{"compound": "monoclinic CaBeSiO4", "space_group": "P21/c", "method": "r²SCAN", "formation enthalpy [eV per atom]": -3.16}
{"compound": "monoclinic MnAsO4", "space_group": "C2/c", "method": "r2SCAN+U", "spin polarisation of the current along its most favourable direction [%]": 0.0, "largest altermagnetic splitting between spin-up and spin-down bands [eV]": 0.00, "mean altermagnetic band splitting [eV]": 0.000, "stabilization energy of the best altermagnetic state over the best non-altermagnetic state [meV per magnetic atom]": -10.3}
{"compound": "triclinic Fe2N", "space_group": "P-1", "method": "r²SCAN", "volumetric mass density [g cm⁻³]": 6.81, "E_coh per atom [eV per atom]": 4.73, "DOS at the Fermi level [per eV per atom]": 0.472, "experiment": "Fe2N (phase not stated): density = 7.08 g/cm³ (X-ray density)"}
{"compound": "tetragonal Rb2SiI6", "space_group": "P4/mnc", "method": "r2SCAN+rVV10", "volume per atom [Å^3/atom]": 38.8}
{"compound": "triclinic Nd3C18Se2F5", "space_group": "P1", "method": "r2SCAN+rVV10", "formation enthalpy [eV per atom]": -1.28}
{"compound": "trigonal Ce2UO6", "space_group": "P-3m1", "method": "r²SCAN", "magnetic moment per atom [μB per atom]": 0.22}
{"compound": "rhombohedral NiMnO2", "space_group": "R-3m", "method": "r2SCAN+rVV10", "calculated energy band gap [eV]": 1.93}
{"compound": "tetragonal LiNbO3", "space_group": "I4/mcm", "method": "r²SCAN", "magnetic moment per atom [μB per atom]": 0.00}
{"compound": "rhombohedral SrGe(BO3)2", "space_group": "R-3", "method": "r²SCAN", "formation enthalpy [eV per atom]": -2.59}
{"compound": "tetragonal Cs2CdI4", "space_group": "P4/nbm", "method": "r2SCAN+rVV10", "volumetric mass density [g cm⁻³]": 4.61, "E_compound − E_competing phases [meV per atom]": 37, "E_coh per atom [eV per atom]": 2.56}
{"compound": "HfSeS", "space_group": "P3m1", "method": "r²SCAN", "volumetric mass density [g cm⁻³]": 6.40, "E_compound − E_competing phases [meV per atom]": 2, "E_coh per atom [eV per atom]": 5.63}
{"compound": "monoclinic Sr2Sb2O3Se2", "space_group": "C2", "method": "HSE", "calculated energy band gap [eV]": 2.08}
{"compound": "tetragonal CrAu", "space_group": "P4/mmm", "method": "GGA-PBE", "calculated energy band gap [eV]": 0.00}
{"compound": "tetragonal RbNaIn2Te4", "space_group": "P4/nbm", "method": "r²SCAN", "magnetic moment per atom [μB per atom]": 0.00}
{"compound": "orthorhombic NiReO4", "space_group": "Cmmm", "method": "GGA-PBE", "volumetric mass density [g cm⁻³]": 8.16, "E_compound − E_competing phases [meV per atom]": 118, "E_coh per atom [eV per atom]": 5.46, "DOS at the Fermi level [per eV per atom]": 0.09}
{"compound": "Pd3Si", "space_group": "Pnma", "method": "r²SCAN", "calculated energy band gap [eV]": 0.00}
{"compound": "monoclinic CaCo2O4", "space_group": "P21/m", "method": "r2SCAN+rVV10", "bulk modulus B_0 [GPa]": 168}
{"compound": "rhombohedral CsRuCl6", "space_group": "R-3m", "method": "r2SCAN+rVV10", "maximum magnetic moment on an individual atom [μ_B]": 1.76, "saturation magnetization [T]": 0.00, "ferromagnetic stabilization energy relative to the lowest competing magnetic order [meV per magnetic atom]": -21}
{"compound": "triclinic Na2AgI4", "space_group": "P-1", "method": "r²SCAN", "volumetric mass density [g cm⁻³]": 4.22, "E_coh per atom [eV per atom]": 2.32}
{"compound": "orthorhombic Na2SiSe3", "space_group": "Cmc21", "method": "HSE", "calculated energy band gap [eV]": 3.17}
{"compound": "tetragonal CaIr4B4", "space_group": "P42/n", "method": "r²SCAN", "volume per atom [Å^3/atom]": 12.7}
{"compound": "tetragonal ZrOTe", "space_group": "P4/nmm", "method": "r2SCAN+rVV10", "bulk modulus B_0 [GPa]": 56}
{"compound": "orthorhombic Tl2Ag2SnTe4", "space_group": "Fmm2", "method": "HSE", "calculated energy band gap [eV]": 1.06}
{"compound": "monoclinic BeSiN2", "space_group": "P2/m", "method": "GGA-PBE", "volumetric mass density [g cm⁻³]": 3.52, "E_compound − E_competing phases [meV per atom]": 411, "E_coh per atom [eV per atom]": 5.50, "experiment": "BeSiN2 (wurtzite, P63mc): density = 3.24 g/cm³ (calculated from lattice parameters, X-ray)"}
{"compound": "orthorhombic Be2BO2(BO3)", "space_group": "Ima2", "method": "r²SCAN", "volumetric mass density [g cm⁻³]": 2.62, "E_coh per atom [eV per atom]": 6.55}
{"compound": "Rb2CuTaS4", "space_group": "Fddd", "method": "HSE", "calculated minimum vertical gap between the valence and conduction bands [eV]": 3.58, "volumetric mass density [g cm⁻³]": 3.84, "E_compound − E_competing phases [meV per atom]": -11}
{"compound": "Fe3PdN", "space_group": "Pm-3m", "method": "r2SCAN+rVV10", "maximum magnetic moment on an individual atom [μ_B]": 2.68, "saturation magnetization [T]": 1.81, "absolute DOS spin polarization at E_F [%]": 80, "ferromagnetic stabilization energy relative to the lowest competing magnetic order [meV per magnetic atom]": 118}
{"compound": "orthorhombic RbSrCd4", "space_group": "Pmma", "method": "r²SCAN", "volume per atom [Å^3/atom]": 31.2}
{"compound": "orthorhombic TlBaAsO4", "space_group": "Pnma", "method": "HSEsol", "formation enthalpy [eV per atom]": -1.92}
{"compound": "rhombohedral Cr2(CN2)3", "space_group": "R-3c", "system": "compare: mixture", "method": "DFT-LDA", "volume V calculated within the local density approximation (LDA) [Å^3/atom]": 10.44, "E_f (LDA) [eV per atom]": -0.202, "largest magnetic moment on any atom from DFT-LDA [μ_B]": 2.30}
{"compound": "orthorhombic NbMoO2F4", "space_group": "Imm2", "method": "r2SCAN+U", "formation enthalpy [eV per atom]": -2.97}
{"compound": "CoMnSe3", "space_group": "R3c", "method": "r²SCAN", "calculated energy band gap [eV]": 0.00}